C₆HfNb₅ [C2/m] by r²SCAN → volumetric mass density 8.65 g cm⁻³, energy relative to the most stable decomposition products 3 meV per atom, atomization energy per atom 7.73 eV atom⁻¹, N(EF) 0.33 per eV per atom
dolomite-type B₂O₆SnSr by r²SCAN → volumetric mass density 4.51 g cm⁻³, energy relative to the most stable decomposition products -17 meV per atom, atomization energy per atom 6.07 eV atom⁻¹